First-principles data

crystal	symmetry	theory	theoretical band gap [eV]
thallium calcium bromide Tl$_2$Ca$_3$Br$_8$	C2/m	hybrid DFT (HSE06)	5.00